First-principles data

PBE0-D3(BJ) gives the gas-phase reaction Ti(OH)(OMe)3 → Ti(OH)(OMe)2 + OMe a R(Ti-O_LG) in the reactant, LG = leaving group of 1.785 Å, a total Wiberg-Mayer bond order to the leaving ligand of 0.98, a reciprocal of the compliance constant of the bond that breaks of 359 N/m, a net Bader charge on the leaving group in the reactant of -0.57 e and a bond snapping energy (electronic, unrelaxed fragments) of 449 kJ mol⁻¹.
transition-state theory on PBE0-D3(BJ) on r²SCAN+rVV10 geometries predicts that one Kr atom in hydrogen-free a-SiOC containing 9 at.% carbon (Si42C10O64 cell) (remark: not checked against measurements; the glass is a bond-switching model; may hold only below about 10^4 Pa; uncertain by an order of magnitude or more; a real film may be far more permeable) has a common logarithm of the infinite-dilution permeability in mol m⁻¹ s⁻¹ Pa⁻¹ at T = 25 °C (median of 5 supercells) of -36.6.
harmonic transition-state theory on RPBE//rev-vdW-DF2 predicts that MoO2I2* dissociation to MoO2I* + I* over the hexagonal MoSi2(10-11) surface with Si termination (remark: the surface itself rearranges; it probably has a faster way to split) has a log10 of the reverse rate coefficient in s⁻¹ per surface site at 300 °C, for unit coverages of the reacting species of 7.8.
DFT (r2SCAN) gives the point defect Ta_Si in 4H-carborundum (Wyckoff 2a site, 4-fold coordinated by C, mean neighbour distance 1.88 Å) a number of unpaired electrons in the +1 charge state of 0.0 and a number of unpaired electrons in the 0 charge state of 1.
r²SCAN+rVV10 gives a surface O atom (bonded to 3 Hf, and to Hf of the adsorbate; 1.3 Å below the adsorbate-free surface's top heavy atom) beside the adsorbed product of the step O-Hf(OMe)3* + H2O → O-Hf(OH)(OMe)2* + MeOH (earlier: Hf(OMe)4 monomer binds at O-H and loses OMe as MeOH) on monoclinic HfO2(-111) hydroxylated to 2.3 bridged and 2.3 terminal OH groups/nm² (adsorbed at an areal density of 0.76/nm²) (remark: the product may have lower forms) a shortest O–Hf bond length of 2.21 Å, a longest O-Hf bond distance of 2.27 Å and a bond length between surface O and adsorbate Hf of 2.12 Å.
DFT (r2SCAN) gives Rh on Ti's site in amorphous Ru50Ti50 (mean over sites) (remark: not checked against measurements; a learned potential made the glass; only 1 site gave a value) a substitution energy relative to bulk Rh and bulk Ti of 0.40 eV.
r²SCAN+rVV10 predicts that the reaction In-O + H2O → In-OH + H-O of one molecule with one In-O bond in a-InGaZnO4 (at one 2.27 Å bond picked as typical, with the attacked In bonded to 6 O, and the leaving O to 2 Ga, 1 Zn and 1 In at angles of 95°, 96° and 96° to the bond) (remark: not checked against measurements; a learned potential made the glass; other bonds change too; the search is unsure in glasses with a metal) has an insertion energy of the intact molecule from the gas phase to a site beside the bond in the empty glass of 0.17 eV.
ωB97M-V/SMD//B3LYP-D4 predicts that SiF3-SnH3 in water (before the bond indicated by the dash is attacked) has a Si(central)–Sn(leaving) Wiberg index of 0.90, an IAO charge on the central Si atom of 1.60 e, a leaving-tin IAO charge of 0.53 e, a highest occupied molecular orbital (HOMO) energy of -10.569 eV and a LUMO energy (may be a diffuse state) of 0.717 eV.
dielectric-dependent range-separated hybrid r²SCAN predicts that interstitial Ni inside the layer in free-standing monolayer GaSe has a stable charge state at midgap Fermi level of 0.00 e, a highest thermodynamically stable charge state of 1 e and a lowest stable charge state of -1 e.
rev-vdW-DF2 gives an ordered monolayer of the carboxylic acid C9H18O2 (R-COOH → RCOO* + H*, R = octyl, H* on a surface anion) on clean Cu2O(111) surface (3-molecule cell, 4.84 molecules/nm²) (remark: this kind of calculation missed its lab check; a non-stoichiometric surface may be more stable; not every molecule is bonded to the surface; protons moved, so the layer isn't quite the equation's product; includes a rearrangement of the surface) a d_SAM (top uncoated-surface atom to top adsorbate atom, excl. H) of 10.6 Å.
vdW-DF2 gives EtI adsorbed on bare β-Mo2N(001) (not dissociated, surface concentration 0.69E14 cm-2) (remark: the surface is metastable, as it has a lower form; at best metastable, as a reacted form is lower in r2SCAN+rVV10) a shortest adsorbate–surface I–Mo distance of 2.92 Å.
harmonic transition-state theory on rev-vdW-DF2 gives the reaction SiH3CH3* → SiH2CH3* + H* on Ru/Si-terminated CsCl-type RuSi(110) (remark: this method missed its lab check on barriers; it probably has a faster way to split) a log10(kf/s⁻¹) at 200 °C of 10.0, a log10(kf/s⁻¹) at 300 °C of 10.6, a log10(kf/s⁻¹) at 400 °C of 11.1, a log10 of the reverse rate coefficient in s⁻¹ per surface site at 300 °C, for unit coverages of the reacting species of 10.3 and a log10 of the reaction probability per incident gas molecule at 300 °C of 0.0.